Calculations on a neutral Sr vacancy defect (VSr) (site 1 of 2) in Sr8AuP5 (I-4) (supercell of 28 atoms) with HSE06 yield a calculated widest gap in the density of states around E_F of 0.868 eV, a calculated highest occupied to lowest unoccupied eigenvalue gap of 0.274 eV, a total spin moment m_s of the cell of 2 μB and a maximum local spin moment of 0.522 μB.